Calculated properties

transfer of one H atom from adsorbed Cp to the Ir(100) surface to leave adsorbed cyclo[CCHCHCHCH] by rev-vdW-DF2 -> C-H bond length in the transition state (breaking bond) 1.62 Å, absolute value of the transition-state imaginary frequency, frozen slab 920 cm⁻¹, net adsorbate charge at the transition state from Bader analysis -0.14 e, zero-point energy correction to the forward activation energy -0.17 eV
Ni(CH2CHCH2)2* → Ni(CH2CHCH2)(CH2CHCH)* + H* on Ni/Si-terminated NiSi(111) with 1.7 preadsorbed CH2CHCH2 per nm², 1.16 nm² cell by rev-vdW-DF2 (remark: the layer rearranges into a higher form than its reference, and a lower one may exist) -> C-H bond length in the transition state (breaking bond) 1.88 Å, absolute value of the transition-state imaginary frequency, frozen slab 613 cm⁻¹, net adsorbate charge at the transition state from Bader analysis -2.14 e, zero-point energy correction to the forward activation energy -0.14 eV
H abstraction from one dmpd ligand, Ru(dmpd)2* → Ru(CH3C(CH)CHC(CH2)CH3)(dmpd)* + H*, on CO-covered Ru(10-15) (5.9 nm⁻²), 1.69 nm² cell, dmpd: 2,4-dimethylpentadienyl by rev-vdW-DF2 -> C-H bond length in the transition state (breaking bond) 1.43 Å, absolute value of the transition-state imaginary frequency, frozen slab 496 cm⁻¹, net adsorbate charge at the transition state from Bader analysis -0.23 e, zero-point energy correction to the forward activation energy -0.07 eV
Mo(CH2CHCHCH2)3* + O* → Mo(CH2CHCHCH2)2(CH2CHCCH2)* + OH* on Mo(110) (9.1 O/nm² precoverage), 1.75 nm² cell by rev-vdW-DF2 -> C-H bond length in the transition state (breaking bond) 1.42 Å, H-O bond length in the transition state (forming bond) 1.28 Å, absolute value of the transition-state imaginary frequency, frozen slab 1407 cm⁻¹, net adsorbate charge at the transition state from Bader analysis -1.82 e, zero-point energy correction to the forward activation energy -0.15 eV
adsorbed HCHO → adsorbed HCO + adsorbed H on θ-CuAl2(101) with Al/Cu termination by rev-vdW-DF2 -> C-H bond length in the transition state (breaking bond) 1.73 Å, absolute value of the transition-state imaginary frequency, frozen slab 840 cm⁻¹, net adsorbate charge at the transition state from Bader analysis -1.52 e, zero-point energy correction to the forward activation energy -0.17 eV
reaction Rh(EtCp)* → Rh(cyclo[C(CHCH3)CHCHCHCH])* + H* on Rh(100) by rev-vdW-DF2 -> C-H bond length in the transition state (breaking bond) 1.84 Å, absolute value of the transition-state imaginary frequency, frozen slab 358 cm⁻¹, net adsorbate charge at the transition state from Bader analysis 0.15 e, zero-point energy correction to the forward activation energy -0.21 eV
reaction MoCp2* → Mo(cyclo[CCHCHCHCH])(Cp)* + H* on Si-terminated hexagonal MoSi2(10-11) by rev-vdW-DF2 (remark: a lower path, on which other bonds change too, may exist; a much lower path may exist) -> C-H bond length in the transition state (breaking bond) 1.39 Å, absolute value of the transition-state imaginary frequency, frozen slab 550 cm⁻¹, net adsorbate charge at the transition state from Bader analysis -0.31 e, zero-point energy correction to the forward activation energy -0.18 eV
the reaction C2H6* → C2H5* + H* on Al-terminated Ni2Al3(10-11) by rev-vdW-DF2 -> C-H bond length in the transition state (breaking bond) 1.49 Å, absolute value of the transition-state imaginary frequency, frozen slab 1268 cm⁻¹, net adsorbate charge at the transition state from Bader analysis -0.75 e, zero-point energy correction to the forward activation energy -0.17 eV